We ran DFT-r2SCAN on MnScAlS4 in Imma and found that its specific heat cv at 298 K is 0.609 J/g·K.
We ran r²SCAN+SOC on holes in Ba3Sc2F12 in P4/mbm (remark: The holes are so heavy that they may hop rather than move in bands, which the calculation assumes) and found that its thermoelectric power at 300 K and a carrier density of 1e+18 cm⁻³ is 712 uV/K, its thermoelectric power at 300 K and a carrier density of 1e+19 cm⁻³ is 514 uV/K, its thermoelectric power at 300 K and a carrier density of 1e+20 cm⁻³ is 319 uV/K and its thermoelectric power at 300 K and a carrier density of 1e+21 cm⁻³ is 144 uV/K.
We ran DFT-r2SCAN on MgAl2GeN4 in I-42m and found that its εs is 8.3.
When holes in YBiO4 in C2/c is calculated with r²SCAN+SOC (remark: The undoped crystal's own electrons and holes change the coefficient by 10 μV/K or more up to 10¹⁸ per cm³ at 900 K, and the second set's often at heavier doping and lower temperature too. Those values hang on the gap, and on giving electrons and holes the same relaxation time. r2SCAN usually makes a gap too narrow. HSE06 gives these bands a gap of 2.27 eV), the peak thermoelectric power factor per relaxation time at 300 K is 10 ×10¹⁰ W/(m K² s), the peak thermoelectric power factor per relaxation time at 600 K is 23 ×10¹⁰ W/(m K² s) and the peak thermoelectric power factor per relaxation time at 900 K is 28 ×10¹⁰ W/(m K² s).
We ran DFT-r2SCAN on Sn3O4 in P42/mbc (at 300 K) and found that its κL is 6.9 W/m-K, its lattice thermal conductivity κ_pure of isotopically pure material is 7.0 W/m-K, its lattice thermal conductivity κL for 100 nm grains is 3.8 W/m-K, its lattice thermal diffusivity is 3.4 mm²/s, its volumetric specific heat at constant volume is 2.02 MJ/(m³ K) and its heat-capacity-weighted anharmonic linewidth (% of frequency) is 1.7.
We ran HSE06+SOC on electron transport in AgPS in Pnma and found that its thermoelectric power at 600 K and a carrier density of 1e+18 cm⁻³ is -644 uV/K, its thermoelectric power at 600 K and a carrier density of 1e+19 cm⁻³ is -447 uV/K, its thermoelectric power at 600 K and a carrier density of 1e+20 cm⁻³ is -250 uV/K and its thermoelectric power at 600 K and a carrier density of 1e+21 cm⁻³ is -70 uV/K.
When p-type carriers in Zr2SeS3 in Pmn21 is calculated with HSE06+SOC, the highest power factor normalised by the relaxation time at 300 K with a Seebeck coefficient of magnitude no less than 100 microvolts per K is 10 ×10¹⁰ W/(m K² s).
When ZnSnGe2O6 in C2/c is calculated with DFT-r2SCAN (remark: without LO-TO splitting), the highest phonon wavenumber at q = 0 (without LO–TO splitting) is 932 cm⁻¹.